Cs4NaAg3F12 in I4/mmm, tetragonal / r²SCAN shifted to the HSE06 gap / computed onset above band gap: 0.23 eV / onset of direct absorption at 10 per μm: 1.87 eV / efficiency of an ideal solar cell 0.5 μm thick by direct absorption: 24.0 %
Sb2Te2S in Pnma, orthorhombic / r²SCAN shifted to the HSE06 gap with spin–orbit coupling / computed onset above band gap: 0.08 eV / onset of direct absorption at 10 per μm: 0.52 eV / direct absorption at 589 nm: 62 per μm / efficiency of an ideal solar cell 0.5 μm thick by direct absorption: 7.5 %
CsIn3 in I-4m2, tetragonal / r²SCAN shifted to the HSE06 gap / computed onset above band gap: 0.17 eV / onset of direct absorption at 10 per μm: 0.60 eV / direct absorption at 589 nm: 88 per μm / efficiency of an ideal solar cell 0.5 μm thick by direct absorption: 2.6 %
BiMgCoO5 in P21/c / r²SCAN+U shifted to the HSE06 gap / computed onset above band gap: 0.37 eV / onset of direct absorption at 10 per μm: 2.89 eV / direct absorption at 589 nm: 0.00 per μm / efficiency of an ideal solar cell 0.5 μm thick by direct absorption: 10.6 %
Lu5Os2O12 in C2/m / r²SCAN shifted to the HSE06 gap / computed onset above band gap: 0.02 eV / onset of direct absorption at 10 per μm: 1.93 eV / direct absorption at 589 nm: 19 per μm / efficiency of an ideal solar cell 0.5 μm thick by direct absorption: 26.1 %
TlEuCl3 in Cmcm, orthorhombic / r²SCAN+rVV10 shifted to the HSE06 gap / computed onset above band gap: 0.11 eV / onset of direct absorption at 10 per μm: 3.29 eV / direct absorption at 589 nm: 0.00 per μm / efficiency of an ideal solar cell 0.5 μm thick by direct absorption: 10.0 %
Ag4IBr3 in I-42m / r²SCAN+rVV10 shifted to the HSE06 gap / computed onset above band gap: 0.02 eV / onset of direct absorption at 10 per μm: 4.09 eV / direct absorption at 589 nm: 0.00 per μm / efficiency of an ideal solar cell 0.5 μm thick by direct absorption: 14.0 %
RbTlGeSeS2 in C2/m / r²SCAN+rVV10 shifted to the HSE06 gap / computed onset above band gap: 0.46 eV / onset of direct absorption at 10 per μm: 2.90 eV / direct absorption at 589 nm: 0.00 per μm / efficiency of an ideal solar cell 0.5 μm thick by direct absorption: 6.7 %
YNb3S6 in P6_3/mcm, hexagonal / r²SCAN shifted to the HSE06 gap / computed onset above band gap: 0.87 eV / onset of direct absorption at 10 per μm: 2.05 eV / direct absorption at 589 nm: 16 per μm / efficiency of an ideal solar cell 0.5 μm thick by direct absorption: 11.2 %
C13H15N3O2 in P2_1/m, monoclinic / r²SCAN+rVV10 shifted to the HSE06 gap / computed onset above band gap: 1.49 eV / onset of direct absorption at 10 per μm: 4.68 eV / direct absorption at 589 nm: 0.00 per μm / efficiency of an ideal solar cell 0.5 μm thick by direct absorption: 0.8 %
K2BiInS4 in P2/m, monoclinic / r²SCAN+rVV10 shifted to the HSE06 gap / computed onset above band gap: 0.74 eV / onset of direct absorption at 10 per μm: 3.31 eV / direct absorption at 589 nm: 0.00 per μm / efficiency of an ideal solar cell 0.5 μm thick by direct absorption: 4.1 %
Mn5OF11 in P1, triclinic / r²SCAN+U shifted to the HSE06 gap / computed onset above band gap: 0.15 eV / onset of direct absorption at 10 per μm: 1.77 eV / direct absorption at 589 nm: 26 per μm / efficiency of an ideal solar cell 0.5 μm thick by direct absorption: 26.7 %
Rb3Mg2NpSe6 in C2/m, monoclinic / r²SCAN+rVV10 shifted to the HSE06 gap / computed onset above band gap: 0.32 eV / onset of direct absorption at 10 per μm: 2.01 eV / direct absorption at 589 nm: 17 per μm / efficiency of an ideal solar cell 0.5 μm thick by direct absorption: 23.3 %
C17H15BrO2 in P2_1, monoclinic / r²SCAN+rVV10 shifted to the HSE06 gap / computed onset above band gap: 0.03 eV / onset of direct absorption at 10 per μm: 2.79 eV / direct absorption at 589 nm: 0.00 per μm / efficiency of an ideal solar cell 0.5 μm thick by direct absorption: 7.0 %
BiIn3S6 in P2_1/m, monoclinic / r²SCAN shifted to the HSE06 gap with spin–orbit coupling / computed onset above band gap: 0.06 eV / onset of direct absorption at 10 per μm: 2.51 eV / direct absorption at 589 nm: 1.6 per μm / efficiency of an ideal solar cell 0.5 μm thick by direct absorption: 19.9 %
AgBi2CuO2Se2 in P-4m2, tetragonal / r²SCAN shifted to the HSE06 gap / computed onset above band gap: 0.24 eV / onset of direct absorption at 10 per μm: 2.23 eV / direct absorption at 589 nm: 4.3 per μm / efficiency of an ideal solar cell 0.5 μm thick by direct absorption: 25.1 %
Gd4OsBr4 in C2/c, monoclinic / r²SCAN+rVV10 shifted to the HSE06 gap / computed onset above band gap: 0.18 eV / onset of direct absorption at 10 per μm: 1.64 eV / direct absorption at 589 nm: 23 per μm / efficiency of an ideal solar cell 0.5 μm thick by direct absorption: 22.9 %
Sr2Mn2O4Te in Pnma, orthorhombic / r²SCAN shifted to the HSE06 gap / computed onset above band gap: 0.86 eV / onset of direct absorption at 10 per μm: 3.45 eV / direct absorption at 589 nm: 0.00 per μm / efficiency of an ideal solar cell 0.5 μm thick by direct absorption: 1.9 %
Ba8Bi4H2O in I4/mmm, tetragonal / r²SCAN shifted to the HSE06 gap with spin–orbit coupling / computed onset above band gap: 0.12 eV / onset of direct absorption at 10 per μm: 1.74 eV / direct absorption at 589 nm: 24 per μm / efficiency of an ideal solar cell 0.5 μm thick by direct absorption: 14.6 %
ordered Sr0.5Ca0.5Te2 in P4/nbm, tetragonal / r²SCAN+rVV10 shifted to the HSE06 gap / computed onset above band gap: 1.18 eV / onset of direct absorption at 10 per μm: 2.14 eV / direct absorption at 589 nm: 8.6 per μm / efficiency of an ideal solar cell 0.5 μm thick by direct absorption: 6.7 %
LiCeEuSe3 in Cmcm, orthorhombic / r²SCAN+rVV10 shifted to the HSE06 gap / computed onset above band gap: 0.01 eV / onset of direct absorption at 10 per μm: 1.51 eV / direct absorption at 589 nm: 17 per μm / efficiency of an ideal solar cell 0.5 μm thick by direct absorption: 32.1 %
AgCuHgI4 in P222, orthorhombic / r²SCAN+rVV10 shifted to the HSE06 gap / computed onset above band gap: 0.02 eV / onset of direct absorption at 10 per μm: 2.56 eV / direct absorption at 589 nm: 4.9 per μm / efficiency of an ideal solar cell 0.5 μm thick by direct absorption: 28.0 %
LaMoB4 in Pbam / r²SCAN shifted to the HSE06 gap / computed onset above band gap: 0.12 eV / onset of direct absorption at 10 per μm: 0.93 eV / direct absorption at 589 nm: 48 per μm / efficiency of an ideal solar cell 0.5 μm thick by direct absorption: 12.3 %
C14H14B2N2NiO8S4 in P-1, triclinic / r²SCAN+rVV10 shifted to the HSE06 gap / computed onset above band gap: 0.01 eV / onset of direct absorption at 10 per μm: 2.35 eV / direct absorption at 589 nm: 0.00 per μm / efficiency of an ideal solar cell 0.5 μm thick by direct absorption: 15.1 %
NaPdPS4 in I4/mcm, tetragonal / r²SCAN shifted to the HSE06 gap / computed onset above band gap: 0.85 eV / onset of direct absorption at 10 per μm: 3.20 eV / direct absorption at 589 nm: 0.00 per μm / efficiency of an ideal solar cell 0.5 μm thick by direct absorption: 2.7 %
WMoTe3Se in P3m1, trigonal / r²SCAN+rVV10 shifted to the HSE06 gap / computed onset above band gap: 0.95 eV / onset of direct absorption at 10 per μm: 1.64 eV / direct absorption at 589 nm: 31 per μm / efficiency of an ideal solar cell 0.5 μm thick by direct absorption: 3.6 %
RhTe6Cl3 in R-3c, rhombohedral / r²SCAN+rVV10 shifted to the HSE06 gap / computed onset above band gap: 0.15 eV / onset of direct absorption at 10 per μm: 2.19 eV / direct absorption at 589 nm: 5.6 per μm / efficiency of an ideal solar cell 0.5 μm thick by direct absorption: 23.4 %
Na6Mn3Br14 in P3, trigonal / r²SCAN+U+rVV10 shifted to the HSE06 gap / computed onset above band gap: 0.05 eV / onset of direct absorption at 10 per μm: 1.91 eV / direct absorption at 589 nm: 7.5 per μm / efficiency of an ideal solar cell 0.5 μm thick by direct absorption: 31.2 %
fibrous red P in P-1 / r²SCAN+rVV10 shifted to the HSE06 gap / computed onset above band gap: 0.17 eV / onset of direct absorption at 10 per μm: 2.81 eV / direct absorption at 589 nm: 0.00 per μm / efficiency of an ideal solar cell 0.5 μm thick by direct absorption: 11.7 %
TbErAg2S4 in Cmm2, orthorhombic / r²SCAN shifted to the HSE06 gap (remark: 4f levels left out) / computed onset above band gap: 0.55 eV / onset of direct absorption at 10 per μm: 3.33 eV / direct absorption at 589 nm: 0.00 per μm / efficiency of an ideal solar cell 0.5 μm thick by direct absorption: 5.7 %
CdAs in Pbca, orthorhombic / r²SCAN shifted to the HSE06 gap / computed onset above band gap: 0.22 eV / onset of direct absorption at 10 per μm: 1.38 eV / direct absorption at 589 nm: 28 per μm / efficiency of an ideal solar cell 0.5 μm thick by direct absorption: 17.1 %
CsPaSe2Cl in P21/m / r²SCAN+rVV10 shifted to the HSE06 gap / computed onset above band gap: 0.07 eV / onset of direct absorption at 10 per μm: 4.51 eV / direct absorption at 589 nm: 0.00 per μm / efficiency of an ideal solar cell 0.5 μm thick by direct absorption: 11.6 %